According to ωB97M-V//ωB97X-D3(BJ), gaseous SeF (name: selenium monofluoride) has a change in the cation's energy on relaxing from the neutral's geometry of -0.11 eV and a change in the anion's energy on relaxing from the neutral's geometry of -0.13 eV. At the ωB97M-V//ωB97X-D3(BJ) level, gaseous TiCl2(NH3) (name: amminedichlorotitanium) shows a change in the cation's energy on relaxing from the neutral's geometry of -0.34 eV. At the ωB97M-V//ωB97X-D3(BJ) level, gaseous MgMeCl (name: chloro(methyl)magnesium) shows a change in the cation's energy on relaxing from the neutral's geometry of -0.68 eV. At the ωB97M-V//ωB97X-D3(BJ) level, gaseous AsH2Et (name: ethylarsine) shows a change in the cation's energy on relaxing from the neutral's geometry of -0.58 eV. According to ωB97M-V//ωB97X-D3(BJ), gaseous GeCl4(PMe3) (name: tetrachloro(trimethylphosphine)germanium) has a change in the cation's energy on relaxing from the neutral's geometry (the cation is in loosely held pieces) of -2.05 eV and a change in the anion's energy on relaxing from the neutral's geometry of -1.10 eV. According to ωB97M-V//ωB97X-D3(BJ), gaseous Ru(C4H6) (name: (butadiene)ruthenium) has a change in the cation's energy on relaxing from the neutral's geometry of -0.15 eV and a change in the anion's energy on relaxing from the neutral's geometry of -0.01 eV. According to ωB97M-V//ωB97X-D3(BJ), gaseous (SiMe2O)3 (name: hexamethylcyclotrisiloxane) has a change in the cation's energy on relaxing from the neutral's geometry of -0.49 eV. At the ωB97M-V//ωB97X-D3(BJ) level, gaseous CoOCl2 (name: dichlorooxocobalt) shows a change in the cation's energy on relaxing from the neutral's geometry (the cation is rearranged) of -1.20 eV and a change in the anion's energy on relaxing from the neutral's geometry of -0.70 eV. According to ωB97M-V//ωB97X-D3(BJ), gaseous GeCl(OMe) (name: chloro(methoxo)germanium) has a change in the cation's energy on relaxing from the neutral's geometry of -0.64 eV and a change in the anion's energy on relaxing from the neutral's geometry of -0.34 eV. According to ωB97M-V//ωB97X-D3(BJ), gaseous Ta(NEt)H3 (name: (ethylimido)trihydridotantalum) has a change in the cation's energy on relaxing from the neutral's geometry of -0.42 eV and a change in the anion's energy on relaxing from the neutral's geometry of -0.20 eV. At the ωB97M-V//ωB97X-D3(BJ) level, gaseous Fe(C2H4)(CO)4 (name: tetracarbonyl(ethylene)iron) shows a change in the cation's energy on relaxing from the neutral's geometry of -0.90 eV. According to ωB97M-V//ωB97X-D3(BJ), gaseous TaCl5 (name: tantalum pentachloride) has a change in the cation's energy on relaxing from the neutral's geometry of -1.10 eV and a change in the anion's energy on relaxing from the neutral's geometry of -0.27 eV. At the ωB97M-V//ωB97X-D3(BJ) level, gaseous Nb(NtBu)(OH)2 (name: (tert-butylimido)dihydroxoniobium) shows a change in the cation's energy on relaxing from the neutral's geometry of -0.42 eV and a change in the anion's energy on relaxing from the neutral's geometry of -0.11 eV. At the ωB97M-V//ωB97X-D3(BJ) level, gaseous FeBr (name: iron monobromide) (remark: a ground state's spin is unsure) shows a change in the cation's energy on relaxing from the neutral's geometry of -0.15 eV and a change in the anion's energy on relaxing from the neutral's geometry of -0.04 eV. At the ωB97M-V//ωB97X-D3(BJ) level, gaseous Cu(allyl)2 (name: bis(allyl)copper) (remark: spin-contaminated) shows a change in the cation's energy on relaxing from the neutral's geometry of -0.62 eV. According to ωB97M-V//ωB97X-D3(BJ), gaseous CoBr (name: cobalt monobromide) (remark: not a one-electron transition, so may not be a spectrum's first strong band) has a change in the cation's energy on relaxing from the neutral's geometry of -0.03 eV. According to ωB97M-V//ωB97X-D3(BJ), gaseous Al(CF3)2 (name: bis(trifluoromethyl)aluminium) has a change in the cation's energy on relaxing from the neutral's geometry (the cation is rearranged) of -4.03 eV and a change in the anion's energy on relaxing from the neutral's geometry of -0.51 eV. According to ωB97M-V//ωB97X-D3(BJ), gaseous SeO (name: selenium monoxide) has a change in the cation's energy on relaxing from the neutral's geometry of -0.12 eV and a change in the anion's energy on relaxing from the neutral's geometry of -0.13 eV. According to ωB97M-V//ωB97X-D3(BJ), gaseous RuBr2(CO)2 (name: dibromodicarbonylruthenium) (remark: a ground state's spin is unsure) has a change in the cation's energy on relaxing from the neutral's geometry of -0.22 eV. At the ωB97M-V//ωB97X-D3(BJ) level, gaseous InH3(OH2) (name: aquatrihydridoindium) shows a change in the cation's energy on relaxing from the neutral's geometry (the cation is in loosely held pieces) of -1.11 eV. According to ωB97M-V//ωB97X-D3(BJ), gaseous LaH3 (name: lanthanum trihydride) has a change in the cation's energy on relaxing from the neutral's geometry (the cation is rearranged) of -2.65 eV and a change in the anion's energy on relaxing from the neutral's geometry of -0.04 eV. At the ωB97M-V//ωB97X-D3(BJ) level, gaseous Rh(allyl)(CO) (name: (allyl)(carbonyl)rhodium) shows a change in the cation's energy on relaxing from the neutral's geometry of -0.26 eV and a change in the anion's energy on relaxing from the neutral's geometry of -0.19 eV. According to ωB97M-V//ωB97X-D3(BJ), gaseous AlCl2(NHtBu) (name: (tert-butylamido)dichloroaluminium) has a change in the cation's energy on relaxing from the neutral's geometry of -0.54 eV. At the ωB97M-V//ωB97X-D3(BJ) level, gaseous Ge(OMe) (name: methoxogermanium) shows a change in the cation's energy on relaxing from the neutral's geometry of -0.43 eV and a change in the anion's energy on relaxing from the neutral's geometry of -0.15 eV.